Calculated properties

Within r²SCAN, Y2AlInO6 in P21/c is found to have an average volume per atom of 11.5 Å³ per atom.